CdZnSi2As4 (space group I-4) was studied in r²SCAN, where its formation energy equals -0.23 eV atom⁻¹. Within r2SCAN+U, Cu2Sr6O9 (space group P4/mnc) is found to have a formation energy of -2.37 eV atom⁻¹. Within r2SCAN+rVV10, ZnRbBrCl2 (space group Pnma) is found to have a formation energy of -1.68 eV atom⁻¹. Within PBEsol, Ba5Pd4S (space group P42/mmc) is found to have a formation energy of -0.81 eV atom⁻¹. In2PbO4 (space group Pnma) was studied in r²SCAN, where its formation energy equals -1.63 eV atom⁻¹. Si2As (space group R-3) was studied in HSE06+D3, where its formation energy equals 0.15 eV atom⁻¹. In2Cd3Se6 (space group P-3m1) was studied in r2SCAN+rVV10, where its formation energy equals -0.61 eV atom⁻¹. CaGa2N2 (space group P-6m2) was studied in r²SCAN, where its formation energy equals -0.74 eV atom⁻¹. ZnGeO3 ilmenite was studied in HSE06, where its formation energy equals -1.64 eV atom⁻¹. Al5Cd3Ac2 (space group P-4m2) was studied in r²SCAN, where its formation energy equals -0.38 eV atom⁻¹. Sn2Ir (space group Fm-3m) was studied in r²SCAN, where its formation energy equals -0.30 eV atom⁻¹. Within r2SCAN+rVV10, MgScSb (space group P4/nmm) is found to have a formation energy of -0.65 eV atom⁻¹. Within r2SCAN+rVV10, PtPbSe3 (space group Cmcm) is found to have a formation energy of -0.41 eV atom⁻¹. Nb2ON2F (space group Cmmm) was studied in r²SCAN, where its formation energy equals -2.03 eV atom⁻¹. LaCaSiI3 (space group P3m1) was studied in r²SCAN, where its formation energy equals -1.55 eV atom⁻¹. Within r²SCAN, ZrAl3ZnN5 (space group P63mc) is found to have a formation energy of -1.40 eV atom⁻¹. ScAlO3 (space group Pbca) was studied in r²SCAN, where its formation energy equals -3.55 eV atom⁻¹. BaSiC (space group P2) was studied in r²SCAN, where its formation energy equals -0.23 eV atom⁻¹. Within r²SCAN, WInYBaO6 (space group R3m) is found to have a formation energy of -2.73 eV atom⁻¹. Within r²SCAN, UInBa2S6 (space group P21/c) is found to have a formation energy of -1.78 eV atom⁻¹. Pb2TeI2 (space group R-3m) was studied in r2SCAN+rVV10, where its formation energy equals -0.63 eV atom⁻¹. Al6Yb2SrBa6O18 (space group R-3m) was studied in r²SCAN, where its formation energy equals -3.18 eV atom⁻¹. Within r²SCAN, GaBa3N3H2 (space group P21) is found to have a formation energy of -0.69 eV atom⁻¹. Cr5CuS8 (space group F-43m) was studied in r²SCAN, where its formation energy equals -0.95 eV atom⁻¹.